Calculated properties

formula, symmetry, case, functional, remark, result
α-cristobalite SiO2(101) with 4.9 Q³ silanols/nm², -, "C atom (in C3H8AlO2; bonded to 3 H and C; one of 2 alike) of the adsorbed product of the step O-AlMe(OiPr)* + H2O → O-Al(OH)(OiPr)* + CH4 (earlier: AlMe2(OiPr) monomer binds at O-H and loses Me as CH4), areal coverage of 0.61 per square nanometer", HSE06 ΔSCF on r2SCAN+rVV10 geometries, not checked against measurements; the product may have lower forms, carbon 1s core-electron binding energy shift (ΔCEBE) relative to C bonded to 3 H and one C in gaseous (CH3)2AlOCH(CH3)2 -0.22 eV
clean (110)-oriented RuAl surface, -, "C atom (bonded to H, 2 C and Ru, and to Ru of the surface; one of 2 alike) of intact adsorbed (benzene)(1,3-cyclohexadiene)ruthenium, areal coverage of 1.00 per square nanometer", RPBE ΔSCF on r2SCAN+rVV10 geometries, "not checked against measurements; partly dissociated, with a bond stretched by over 18%; at best metastable, as a reacted form is lower", "core-level C 1s binding-energy shift (relative to C bonded to H, 2 C and Ru in gaseous Ru(C6H6)(chd), 1.42, 1.43 and 2.13 Å from its heavy neighbours, after adding the adsorbate-free surface's work function) -0.07 eV"
amorphous HfO2 with 6.7 OH per nm², -, "C atom (bonded to 3 H and C; one of 2 alike) of intact adsorbed AlMe2(OiPr), coverage 0.84 per nm²", PBEsol ΔSCF on r2SCAN+rVV10 geometries, "not checked against measurements; one small patch, and a learned potential made the glass", carbon 1s core-electron binding energy shift (ΔCEBE) relative to C bonded to 3 H and one C in gaseous (CH3)2AlOCH(CH3)2 -1.16 eV
amorphous InGaZnO4 with 6.9 OH per nm², -, "C atom (bonded to 3 H and Zn; one of 2 alike) of intact adsorbed ZnMe2, coverage 0.86 per nm²", HSE06 ΔSCF on r2SCAN+rVV10 geometries, "not checked against measurements; one small patch, and a learned potential made the glass; the surface is metastable, as it has a lower form", core-level C 1s binding-energy shift (relative to C bonded to 3 H and Zn in gaseous ZnMe2) -1.44 eV
clean Rh(111), -, "C atom (in C10H10Co2O4; bonded to C and 2 Co, and to 3 Rh of the surface) of reacted dicobalt hexacarbonyl tert-butylacetylene (split into C10H10Co2O4 (on Rh) and 2 × CO (on Rh)), areal coverage of 1.01 per square nanometer", PBEsol ΔSCF on r2SCAN+rVV10 geometries, not checked against measurements; other products may be lower, "core-level C 1s binding-energy shift (relative to C bonded to H, C and 2 Co in gaseous CCTBA, after adding the adsorbate-free surface's work function) -0.80 eV"
clean (110)-oriented GaAs surface, -, "C atom (bonded to 3 H and C) of intact adsorbed acetic acid, areal coverage of 0.74 per square nanometer", PBEsol ΔSCF on r2SCAN+rVV10 geometries, not checked against measurements, ΔEB(C 1s) relative to C coordinated by 3 H and one C in AcOH gas -0.82 eV
β-Si3N4(0001) with 6.0 NH2 and 6.0 NH per nm², -, "C atom (in CH2O; bonded to 2 H and O, and to N of the surface) of reacted HCHO (turned into CH4NO (with NH2 from the slab, on Si)), coverage 0.67 per nm²", r2SCAN ΔSCF on r2SCAN+rVV10 geometries, not checked against measurements; other products may be lower, C 1s core-level shift (CLS) referenced to C coordinated by 2 H and O in gas-phase HCHO -3.24 eV; initial-state part of the C 1s shift (relative to C bonded to 2 H and O in gaseous HCHO) -1.22 eV; final-state (screening) part of the C 1s shift (relative to C bonded to 2 H and O in gaseous HCHO) -2.02 eV
"O-precovered Ru(0001) (0.25 ML, hcp sites, 2×2)", -, "C atom (bonded to 2 H, C and I) of intact adsorbed EtI, areal coverage of 0.99 per square nanometer", PBEsol ΔSCF on r2SCAN+rVV10 geometries, not checked against measurements, "core-level C 1s binding-energy shift (relative to C bonded to 2 H, C and I in gaseous EtI, after adding the adsorbate-free surface's work function) -1.86 eV"
HfZrO4, Pc, "C on O's site next to F on O's site, polar orthorhombic phase, Hf and Zr in alternate (001) planes, charge -1, on the O site with 2 Hf at 2.12 to 2.24 Å and 2 Zr at 2.15 to 2.26 Å and the O site with 2 Zr at 2.03 to 2.16 Å and 1 Hf at 2.13 Å, atom: C with 2 Zr at 2.10 to 2.15 Å, 2 Hf at 2.11 to 2.15 Å, 1 F at 2.59 Å and 2 O at 2.64 to 2.66 Å, part of the defect", HSE06 ΔSCF on r2SCAN geometries, such values missed their lab check, C 1s XPS chemical shift vs. C on the O site (q = -2) 0.26 eV
Si(100)-(2×1):H with H–Si–Si–H dimers, -, "C atom (in C8H11O2Si; bonded to 3 H and O; one of 2 alike) of the adsorbed product of the step Si-H* + SiPh(OMe)3 → Si-SiPh(OMe)2* + MeOH, areal coverage of 0.85 per square nanometer", HSE06 ΔSCF on r2SCAN+rVV10 geometries, not checked against measurements; the product may have lower forms, core-level C 1s binding-energy shift (relative to C bonded to 3 H and O in gaseous SiPh(OMe)3) -0.99 eV
clean Mo(110), -, "C atom (bonded to 2 O and C, and to Mo of the surface) of intact adsorbed CF3COOH, areal coverage of 0.89 per square nanometer", PBEsol ΔSCF on r2SCAN+rVV10 geometries, not checked against measurements, C 1s binding energy shift with respect to C bound to 2 O and another C in gaseous CF3COOH (adsorbate-free surface's work function added) -4.75 eV
clean Co(0001), -, "C atom (in C2H5; bonded to 2 H and C, and to 3 Co of the surface) of reacted EtI (split into C2H5 (on Co) and I (on Co)), areal coverage of 1.19 per square nanometer", RPBE ΔSCF on r2SCAN+rVV10 geometries, not checked against measurements; other products may be lower, "core-level C 1s binding-energy shift (relative to C bonded to 2 H, C and I in gaseous EtI, after adding the adsorbate-free surface's work function) -2.49 eV"
clean (100) facet of the cubic polymorph of TaN (distorted structure), -, "C atom (in C2H3O; bonded to 3 H and C) of reacted acetic acid (split into C2H3O (on Ta) and OH (on Ta)), areal coverage of 0.65 per square nanometer", r2SCAN ΔSCF on r2SCAN+rVV10 geometries, "not checked against measurements; the thin slab distorts; the surface is metastable, as it has a lower form; the slab is probably too thin, so it may be 0.4 eV off; other products may be lower", "C 1s binding energy shift with respect to C bound to 3 H and another C in gaseous AcOH (adsorbate-free surface's work function added) -3.28 eV; initial-state C 1s CLS vs C bonded to 3 H and C in AcOH(g), with the adsorbate-free surface work function Φ added -0.75 eV; final-state term of the C 1s CLS (ref. C bound to 3 H and C in AcOH gas, adsorbate-free surface WF added) -2.53 eV"
AlN(10-10) with one NH2 adsorbed at each top-layer Al site and one H at each top-layer N site, -, "C atom (in C2H6Al; bonded to 3 H and Al; one of 2 alike) of the adsorbed product of the step N-H* + AlMe3 → N-AlMe2* + CH4, areal coverage of 1.08 per square nanometer", HSE06 ΔSCF on r2SCAN+rVV10 geometries, not checked against measurements; the product may have lower forms, C 1s XPS chemical shift vs. gas-phase Al(CH3)3 (its C bonded to 3 H and Al) -1.70 eV
baddeleyite (ZrO2), -, "(C_O + C_O) complex, charge -2, on the O site with 4 Zr at 2.15 to 2.27 Å and the O site with 3 Zr at 2.05 to 2.16 Å, atom: C with 1 C at 1.52 Å and 4 Zr at 2.14 to 2.73 Å, part of the defect", PBEsol ΔSCF on r2SCAN geometries, "such values missed their lab check; less sure, as charge may have moved towards the hole", C 1s core-level binding energy shift relative to interstitial C in charge state +4 -9.68 eV
Ir(111)-(2×2) with 0.25 ML of O in fcc sites, -, "C atom (bonded to 3 H and N; one of 8 alike) of intact adsorbed Sn(NMe2)4, areal coverage of 0.98 per square nanometer", RPBE ΔSCF on r2SCAN+rVV10 geometries, "not checked against measurements; partly dissociated, with a bond stretched by over 18%", vacuum-referenced C 1s binding-energy shift (using the adsorbate-free surface work function) relative to C bonded to 3 H and N in gaseous Sn(NMe2)4 -1.09 eV
Al2O3 on 4H-SiC(0001), -, C atom (bonded to 4 Si at 1.89 to 1.91 Å; 5.9 Å into the 4H-SiC from the interface at the C face (000-1) of 4H-SiC) in a stack, r2SCAN ΔSCF on HSE06 geometries, atoms' shifts narrowly missed their lab check; one small model of the interface, EB − ⟨EB⟩ for C 1s (average taken inside the 4H-SiC) 0.03 eV
TiN(111) with a complete O monolayer at the would-be N positions and 1/3 ML of H bound to O, -, "C atom (in C7H18NSi, which has no bond to the surface; bonded to 3 H and Si; C-Si 1.85 Å; one of 2 alike) of reacted trimethyl(pyrrolidino)silane (turned into C7H18NSi (with H from the slab, with no bond to the surface)), areal coverage of 1.08 per square nanometer", PBEsol ΔSCF on r2SCAN+rVV10 geometries, "not checked against measurements; an idealized termination; other products may be lower; the hole is probably overscreened in this small cell; a charge-transfer final state, so the main line may lie higher", "core-level C 1s binding-energy shift (relative to C bonded to 3 H and Si in gaseous SiMe3(NC4H8), after adding the adsorbate-free surface's work function) -0.29 eV"
pristine α-Al2O3(0001), -, "C atom (bonded to 3 H and C; one of 4 alike) of intact adsorbed SiH2(NEt2)2, areal coverage of 0.73 per square nanometer", HSE06 ΔSCF on r2SCAN+rVV10 geometries, "not checked against measurements; partly dissociated, with a bond stretched by over 18%", core-level C 1s binding-energy shift (relative to C bonded to 3 H and C in gaseous SiH2(NEt2)2) -0.46 eV
adsorbate-free (111) surface of CoSi2 with Si/Co/Si as its top three atomic layers, -, "C atom (in C4CoO4; bonded to O and Co; C-O 1.14 Å, C-Co 1.79 Å; one of 2 alike) of reacted Co2(CO)8 (split into 2 × C4CoO4 (on Co and Si)), areal coverage of 0.91 per square nanometer", PBEsol ΔSCF on r2SCAN+rVV10 geometries, not checked against measurements; other products may be lower, "C 1s CLS with the bare substrate's work function added, vs. gaseous Co2(CO)8 (C site bonded to O and Co) -1.98 eV"